* a shorted capacitor of polar (Pca21) Hf0.5Zr0.5O2 (001) between Mo(110) electrodes, 8 cation planes thick, ordered alloy, bcc Mo strained to fit the film, abrupt single-domain model, polarization counted from cubic fluorite, with Ru in place of the metal of the electrode's first plane at its top interface, polarized away from the top interface: r²SCAN+rVV10 (remark: not checked against measurements) film-center-to-bulk ratio of out-of-plane polarization 93 %
* shorted thin-film capacitor of wurtzite-structured Ga0.67Sc0.33N(0001) with Ir-terminated IrAl(001) as top and bottom electrodes, 8-cation-plane alloy film, zigzag-chain minority-cation order, CsCl-type IrAl strained to match, abrupt contacts, single-domain state: r²SCAN+rVV10 (remark: not checked against measurements) film-center-to-bulk ratio of out-of-plane polarization 99 %
* polar Pca2_1 Hf0.5Zr0.5O2(001) slab between the N faces of two TiN(111) electrodes shorted together, 8 cation planes thick, ordered alloy, rock-salt TiN strained to fit the film, abrupt single-domain model, polarization counted from cubic fluorite, with 1 O removed for each outermost cation at its top interface, polarized away from the top interface: r²SCAN+rVV10 (remark: not checked against measurements) film-center-to-bulk ratio of out-of-plane polarization 134 %